Simulation summary

According to DFT (LDA), (Y, Nb)-codoped t-HfO2 (P42/nmc) with dopants on 6.25% and 6.25% of cation sites, respectively (epitaxially strained to the (001) plane of the polar phase at 0% biaxial strain, in its own lowest-energy orientation, single Hf28Y2Nb2O64 SQS) (remark: not checked against measurements; the tetragonal cell is distorted, and is tetragonal only on average) has a pseudocubic short-axis length of 4.989 angstrom, an intermediate axis length of the pseudocubic unit cell of 5.018 angstrom and a largest of the three pseudocubic cell lengths of 5.189 angstrom.
At the DFT-PBEsol level, polar orthorhombic (Pca21) ZrO2 with Ba on 3.12% of the cation sites and compensating vacancies on 1.56% of the O sites (clamped to the polar phase's (111) plane at 0% biaxial strain, in its own lowest orientation, one quasi-random Zr31BaO63 cell) (remark: not checked against measurements) shows a pseudocubic short-axis length of 5.053 angstrom, an intermediate axis length of the pseudocubic unit cell of 5.094 angstrom and a largest of the three pseudocubic cell lengths of 5.276 angstrom.
According to DFT-HSE06, dual cation-doped m-ZrO2 (P21/c) with La on 6.25% and Si on 3.12% of cation sites and charge-compensating vacancies on 1.56% of O sites (fully relaxed, single Zr29La2SiO63 SQS) (remark: not checked against measurements) has a pseudocubic short-axis length of 5.200 angstrom, an intermediate axis length of the pseudocubic unit cell of 5.208 angstrom and a largest of the three pseudocubic cell lengths of 5.374 angstrom.
According to DFT-r2SCAN, non-polar orthorhombic (Pbcn) ZrO2 with Sc on 12.5% of the cation sites and Nb on 12.5% of the cation sites (stress-free, one quasi-random Zr24Sc4Nb4O64 cell) (remark: not checked against measurements) has a pseudocubic short-axis length of 4.944 angstrom, an intermediate axis length of the pseudocubic unit cell of 5.209 angstrom and a largest of the three pseudocubic cell lengths of 5.717 angstrom.
According to DFT-PBEsol, monoclinic (P21/c) Hf0.5Zr0.5O2 (clamped to the polar phase's (001) plane at +2% biaxial strain, in its own lowest orientation, one quasi-random Hf16Zr16O64 cell) (remark: not checked against measurements) has a pseudocubic short-axis length of 5.131 angstrom, an intermediate axis length of the pseudocubic unit cell of 5.135 angstrom and a largest of the three pseudocubic cell lengths of 5.347 angstrom.
At the DFT-r2SCAN level, Ce:Hf0.5Zr0.5O2 in the antipolar Pbca phase, 6.25 cation% Ce (epitaxially strained to the (111) plane of the polar phase at -2% biaxial strain, in its own lowest-energy orientation, single Hf15Zr15Ce2O64 SQS) (remark: not checked against measurements) shows a pseudocubic short-axis length of 5.028 angstrom, an intermediate axis length of the pseudocubic unit cell of 5.069 angstrom and a largest of the three pseudocubic cell lengths of 5.230 angstrom.
According to r2SCAN+rVV10, monoclinic (P21/c) HfO2 with Al on 6.25% of the cation sites, Ce on 3.12% of the cation sites and compensating vacancies on 1.56% of the O sites (stress-free, one quasi-random Hf29Al2CeO63 cell) (remark: not checked against measurements) has a pseudocubic short-axis length of 5.094 angstrom, an intermediate axis length of the pseudocubic unit cell of 5.158 angstrom and a largest of the three pseudocubic cell lengths of 5.253 angstrom.
According to r2SCAN+rVV10, cerium-doped Hf0.5Zr0.5O2, monoclinic P21/c polymorph, 12.5% cation-site doping (epitaxially strained to the (001) plane of the polar phase at +2% biaxial strain, in its own lowest-energy orientation, single Hf14Zr14Ce4O64 SQS) (remark: not checked against measurements) has a pseudocubic short-axis length of 5.187 angstrom, an intermediate axis length of the pseudocubic unit cell of 5.195 angstrom and a largest of the three pseudocubic cell lengths of 5.394 angstrom.
According to DFT-r2SCAN, ZrO2 in the tetragonal P42/nmc structure with Sc replacing 6.25% of the cations, charge-balanced by vacancies on 1.56% of the O sites (epitaxially strained to the (001) plane of the polar phase at -2% biaxial strain, in its own lowest-energy orientation, single Zr30Sc2O63 SQS) (remark: not checked against measurements) has a pseudocubic short-axis length of 4.969 angstrom, an intermediate axis length of the pseudocubic unit cell of 5.127 angstrom and a largest of the three pseudocubic cell lengths of 5.171 angstrom.
At the DFT-r2SCAN level, (Sc, Ta)-codoped t-Hf0.5Zr0.5O2 (P42/nmc) with dopants on 6.25% and 6.25% of cation sites, respectively (fully relaxed, single Hf14Zr14Sc2Ta2O64 SQS) (remark: not checked against measurements) shows a pseudocubic short-axis length of 5.067 angstrom, an intermediate axis length of the pseudocubic unit cell of 5.071 angstrom and a largest of the three pseudocubic cell lengths of 5.212 angstrom.
At the DFT (LDA) level, polar orthorhombic Hf0.5Zr0.5O2 with Si substituting for 6.25% of the cations (epitaxially strained to the (001) plane of the polar phase at +2% biaxial strain, in its own lowest-energy orientation, single Hf15Zr15Si2O64 SQS) (remark: not checked against measurements) shows a pseudocubic short-axis length of 4.920 angstrom, an intermediate axis length of the pseudocubic unit cell of 5.079 angstrom and a largest of the three pseudocubic cell lengths of 5.331 angstrom.
According to r2SCAN+rVV10, monoclinic (P21/c) Hf0.5Zr0.5O2 with Y on 12.5% of the cation sites and compensating vacancies on 3.12% of the O sites (clamped to the polar phase's (001) plane at +2% biaxial strain, in its own lowest orientation, one quasi-random Hf14Zr14Y4O62 cell) (remark: not checked against measurements) has a pseudocubic short-axis length of 5.168 angstrom, an intermediate axis length of the pseudocubic unit cell of 5.181 angstrom and a largest of the three pseudocubic cell lengths of 5.360 angstrom.
At the DFT-PBEsol level, antipolar orthorhombic (Pbca) HfO2 with La on 6.25% of the cation sites and W on 3.12% of the cation sites (stress-free, one quasi-random Hf29La2WO64 cell) (remark: not checked against measurements) shows a pseudocubic short-axis length of 5.032 angstrom, an intermediate axis length of the pseudocubic unit cell of 5.083 angstrom and a largest of the three pseudocubic cell lengths of 5.241 angstrom.
According to DFT (LDA), Hf0.5Zr0.5O2 in the tetragonal P42/nmc structure with Sc replacing 12.5% of the cations, charge-balanced by vacancies on 3.12% of the O sites (epitaxially strained to the (111) plane of the polar phase at -2% biaxial strain, in its own lowest-energy orientation, single Hf14Zr14Sc4O62 SQS) (remark: not checked against measurements) has a pseudocubic short-axis length of 4.998 angstrom, an intermediate axis length of the pseudocubic unit cell of 5.004 angstrom and a largest of the three pseudocubic cell lengths of 5.051 angstrom.
At the r2SCAN+rVV10 level, monoclinic ZrO2, space group P21/c, doped with aluminum (6.25% of cation sites) and containing 1.56% compensating oxygen vacancies (epitaxially strained to the (111) plane of the polar phase at +3% biaxial strain, in its own lowest-energy orientation, single Zr30Al2O63 SQS) (remark: not checked against measurements) shows a pseudocubic short-axis length of 5.002 angstrom, an intermediate axis length of the pseudocubic unit cell of 5.155 angstrom and a largest of the three pseudocubic cell lengths of 5.315 angstrom.
At the DFT-r2SCAN level, monoclinic ZrO2, space group P21/c, doped with erbium (6.25% of cation sites) and containing 1.56% compensating oxygen vacancies (epitaxially strained to the (001) plane of the polar phase at +2% biaxial strain, in its own lowest-energy orientation, single Zr30Er2O63 SQS) (remark: not checked against measurements) shows a pseudocubic short-axis length of 5.188 angstrom, an intermediate axis length of the pseudocubic unit cell of 5.191 angstrom and a largest of the three pseudocubic cell lengths of 5.400 angstrom.
According to DFT-PBEsol, the tetragonal P42/nmc phase of HfO2 with Sn on 3.12% of the cation sublattice and charge-uncompensated vacancies on 3.12% of the O sublattice (fully relaxed, single Hf31SnO62 SQS) (remark: not checked against measurements; the tetragonal cell has distorted in this method) has a pseudocubic short-axis length of 5.051 angstrom, an intermediate axis length of the pseudocubic unit cell of 5.077 angstrom and a largest of the three pseudocubic cell lengths of 5.181 angstrom.
At the DFT-r2SCAN level, Hf0.5Zr0.5O2 in the tetragonal P42/nmc structure with Er replacing 6.25% of the cations, charge-balanced by vacancies on 1.56% of the O sites (epitaxially strained to the (111) plane of the polar phase at 0% biaxial strain, in its own lowest-energy orientation, single Hf15Zr15Er2O63 SQS) (remark: not checked against measurements) shows a pseudocubic short-axis length of 5.090 angstrom, an intermediate axis length of the pseudocubic unit cell of 5.101 angstrom and a largest of the three pseudocubic cell lengths of 5.200 angstrom.
According to DFT (LDA), tetragonal (P42/nmc) HfO2 with Zr on 25% of the cation sites, with the dopants filling adjacent cation planes in turn, normal to the polar phase's a axis (stress-free, Hf24Zr8O64 cell) has a pseudocubic short-axis length of 5.010 angstrom, an intermediate axis length of the pseudocubic unit cell of 5.010 angstrom and a largest of the three pseudocubic cell lengths of 5.104 angstrom.
According to DFT (LDA), 6.25 cat.% Al-doped monoclinic (P21/c) HfO2 with charge-compensating vacancies on 1.56% of the oxygen sites and the dopants filling consecutive cation planes perpendicular to the c axis of the polar phase (fully relaxed Hf30Al2O63 supercell) (remark: not checked against measurements) has a pseudocubic short-axis length of 5.036 angstrom, an intermediate axis length of the pseudocubic unit cell of 5.110 angstrom and a largest of the three pseudocubic cell lengths of 5.209 angstrom.
At the DFT (LDA) level, germanium-doped ZrO2, monoclinic P21/c polymorph, 6.25% cation-site doping (epitaxially strained to the (001) plane of the polar phase at +3% biaxial strain, in its own lowest-energy orientation, single Zr30Ge2O64 SQS) (remark: not checked against measurements) shows a pseudocubic short-axis length of 5.033 angstrom, an intermediate axis length of the pseudocubic unit cell of 5.148 angstrom and a largest of the three pseudocubic cell lengths of 5.385 angstrom.
According to DFT (LDA), (Y, Ta)-codoped t-HfO2 (P42/nmc) with dopants on 12.5% and 12.5% of cation sites, respectively (fully relaxed, single Hf24Y4Ta4O64 SQS) (remark: not checked against measurements) has a pseudocubic short-axis length of 5.040 angstrom, an intermediate axis length of the pseudocubic unit cell of 5.051 angstrom and a largest of the three pseudocubic cell lengths of 5.097 angstrom.
At the DFT-r2SCAN level, calcium-doped monoclinic ZrO2, S.G. P21/c, 3.12% cation-site doping, O-site vacancies 1.56% compensating and 3.12% uncompensated (fully relaxed, single Zr31CaO61 SQS) (remark: not checked against measurements; only r2SCAN+rVV10 found the lowest electronic state) shows a pseudocubic short-axis length of 5.157 angstrom, an intermediate axis length of the pseudocubic unit cell of 5.222 angstrom and a largest of the three pseudocubic cell lengths of 5.327 angstrom.
According to DFT (LDA), orthorhombic antipolar ZrO2 (space group No. 61, Pbca) containing yttrium on 3.12% and tantalum on 3.12% of its cation sites (fully relaxed, single Zr30YTaO64 SQS) (remark: not checked against measurements) has a pseudocubic short-axis length of 4.990 angstrom, an intermediate axis length of the pseudocubic unit cell of 5.034 angstrom and a largest of the three pseudocubic cell lengths of 5.212 angstrom.